First-principles data

| formula | space group | functional | mean Ni spin magnetic moment including the spin polarization it induces [μB] |
|---|---|---|---|
| AgNiSe2 | P63/mmc | r2SCAN | 0.91 |